Calculated properties

When Hf₃S₅Te (P3m1) is calculated with TM, the density of states within about 0.2 eV of the Fermi level is 0.201 states/eV per atom.
We ran PBEsol on ZnGa₂GeO₆ (P-6m2) and found that its density of states within about 0.2 eV of the Fermi level is 0.067 states/eV per atom.
We ran HSE06 on Ta₃Ni₄ (I4/mmm) (+0.8% biaxial strain in the (110) plane) and found that its density of states within about 0.2 eV of the Fermi level is 0.347 states/eV per atom.
We ran GAM on Ca₈Co (Fm-3m) (+1.5% uniaxial strain along [110], other dimensions held) (remark: doubtful) and found that its density of states within about 0.2 eV of the Fermi level is 0.937 states/eV per atom.
When Sc4BiS3 (I4/mmm) (+1% uniaxial strain along [110]) is calculated with MS0, the density of states within about 0.2 eV of the Fermi level is 0.477 states/eV per atom.
We ran r²SCAN on CoPtPdSi₃ (P4mm) (at 20 GPa) and found that its density of states within about 0.2 eV of the Fermi level is 0.409 states/eV per atom.
We ran PBEsol on BaZn₂Bi₂ (I4/mmm) (+0.5% uniaxial strain along [110]) and found that its density of states within about 0.2 eV of the Fermi level is 0.257 states/eV per atom.
When Ag₂CuSnS₄ (I-42m) is calculated with MS-PBEl, the density of states within about 0.2 eV of the Fermi level is 0.615 states/eV per atom.
When Zr₄CrMn₃ (P4/mmm) (on the lattice of Mo4CrMn3) is calculated with PBEsol, the density of states within about 0.2 eV of the Fermi level is 1.103 states/eV per atom.
When Ba3SiAlSn2 (Imm2) is calculated with HISS+SOC, the density of states within about 0.2 eV of the Fermi level is 0.463 states/eV per atom.
We ran SG4 on CoSn₈ (P-62m) (remark: doubtful) and found that its density of states within about 0.2 eV of the Fermi level is 0.507 states/eV per atom.
We ran r²SCAN on Ga5PAs4 (R-3m) (remark: doubtful) and found that its density of states within about 0.2 eV of the Fermi level is 0.511 states/eV per atom.
We ran MGGAC on TaMoCo₅Pt (P4/mmm) and found that its density of states within about 0.2 eV of the Fermi level is 0.449 states/eV per atom, its spin polarisation near the Fermi level is 11.18 % and its largest spin moment on one atom is 0.755 μB.
When Co₄PtNi₅ (C2/m) is calculated with PBEsol, the density of states within about 0.2 eV of the Fermi level is 1.122 states/eV per atom, the spin polarisation near the Fermi level is -70.64 % and the largest spin moment on one atom is 1.700 μB.
When Sc2MoS (R-3m) is calculated with MGGAC, the density of states within about 0.2 eV of the Fermi level is 0.645 states/eV per atom, the mean Fermi velocity is 2.631 10⁵ m/s, the spin polarisation near the Fermi level is -5.08 % and the largest spin moment on one atom is 0.798 μB.
When B35 iron germanide is calculated with PBEsol, the density of states within about 0.2 eV of the Fermi level is 0.772 states/eV per atom, the spin polarisation near the Fermi level is -56.06 %, the shear modulus (Hill average) is 81.88 GPa, the Young's modulus (Hill average) is 211.6 GPa, the elastic constant C11 is 304.4 GPa and the elastic constant C12 is 154.6 GPa.